Task: estimate the ωB97X-D3(BJ) result for the reactant complex of the gas-phase oxidative addition Cu(hfac) + CH3CH2I → Cu(C2H5)(hfac)I (singlet; hfac: hexafluoroacetylacetonate).
Answer: C–I separation for the bond that undergoes scission in the reaction 2.14 angstrom, carbon-iodine bond order from Mayer analysis for the bond that the reaction breaks 0.99, r(Cu–C) for the bond made in the reaction 3.36 angstrom, Mayer bond order (MBO) of the Cu–C bond created during the reaction 0.00, r(Cu–I) for the bond made in the reaction 2.45 angstrom and Mayer bond order (MBO) of the Cu–I bond created during the reaction 0.66

Task: estimate the ωB97X-D3(BJ) result for the gas-phase oxidative addition Rh(C<sub>2</sub>H<sub>4</sub>)<sub>2</sub>(acac) + CH<sub>3</sub>CH<sub>2</sub>I → Rh(C<sub>2</sub>H<sub>4</sub>)<sub>2</sub>(C<sub>2</sub>H<sub>5</sub>)(acac)I (acac: acetylacetonate).
Answer: d(C–I) of the broken bond in the product 3.20 angstrom, MBO(C···I) for the cleaved bond in the product 0.00, newly formed Rh–C bond distance in the product 2.07 angstrom, Mayer bond order of the new Rh-C bond in the product 0.97, newly formed Rh–I bond distance in the product 2.61 angstrom and Mayer bond order of the new Rh-I bond in the product 0.98

Task: estimate the ωB97X-D3(BJ) result for the gas-phase oxidative addition IrH(PF3)3 + CH3CH2I → IrH(C2H5)I(PF3)3.
Answer: d(C–I) of the broken bond in the product 3.37 angstrom, MBO(C···I) for the cleaved bond in the product 0.04, newly formed Ir–C bond distance in the product 2.17 angstrom, Mayer bond order of the new Ir-C bond in the product 0.82, newly formed Ir–I bond distance in the product 2.67 angstrom and Mayer bond order of the new Ir-I bond in the product 0.71

Task: estimate the ωB97X-D3(BJ) result for the reactant complex of the gas-phase oxidative addition RuCl2(CO)2 + CH3CH2I → Ru(C2H5)Cl2I(CO)2 (singlet).
Answer: C–I separation for the bond that undergoes scission in the reaction 2.13 angstrom, carbon-iodine bond order from Mayer analysis for the bond that the reaction breaks 0.99, r(Ru–C) for the bond made in the reaction 3.85 angstrom, Mayer bond order (MBO) of the Ru–C bond created during the reaction 0.00, r(Ru–I) for the bond made in the reaction 2.67 angstrom and Mayer bond order (MBO) of the Ru–I bond created during the reaction 0.57